Within r2SCAN+rVV10, MnC6O2N6H8 (C2/m) is found to have an O quadrupolar coupling magnitude of 10.7 MHz and a highest zero-field quadrupole resonance frequency of the O nuclei of 2.92 MHz.

Within DFT (r2SCAN), LaMg₂RuSr (P4/mmm, No. 123) is found to have a wavelength of the reflectance dip of 620 nm and a R_min at the reflectivity dip of 38 %.

Within DFT (r2SCAN), CuSr₄ (Pm3̄m, No. 221) is found to have an imaginary part of the interband dielectric function at 0.5 eV of 33, an imaginary part of the interband dielectric function at 0.75 eV of 28, an imaginary part of the interband dielectric function at 1 eV of 22, an imaginary part of the interband dielectric function at 1.25 eV of 18, an imaginary part of the interband dielectric function at 1.5 eV of 15 and an imaginary part of the interband dielectric function at 2 eV of 6.4.

Within r2SCAN+rVV10, C₁₀H₁₀ClFN₂OS (P1̄, No. 2) is found to have a number of 2p electrons per fluorine atom in filled states of 5.3 and a F 2p-band center vs. VBM (occupied states) of -6.03 eV.

Within DFT (r2SCAN), Y2CoNiSi4 (Amm2) is found to have an enthalpy of formation of -0.82 eV/atom.

Ba2GeS5 (Cm) was studied in r2SCAN+rVV10, where its bulk modulus B equals 36 GPa.

CuGa2Al6 (Immm) was studied in DFT (r2SCAN) (remark: metallic, and in good metals electrons carry most of the heat), where its B/G equals 3.14, its longitudinal wave velocity equals 5.52 km/s, its transverse sound velocity equals 2.61 km/s, its average acoustic velocity equals 2.93 km/s, its Debye temp. equals 336 K and its κ_L,min equals 0.88 W/m·K.

Within DFT (r2SCAN), Pd₆SnTe₂ (I4mm, No. 107) is found to have a number of 4d electrons per palladium atom in filled states of 9.3, a centre of gravity of the occupied Pd 4d states with respect to the Fermi energy of -3.11 eV, a number of 5s electrons per tin atom in filled states of 1.4, a centre of gravity of the occupied Sn 5s states with respect to the Fermi energy of -8.09 eV, a number of 5p electrons per tin atom in filled states of 2.5 and a centre of gravity of the occupied Sn 5p states with respect to the Fermi energy of -4.41 eV.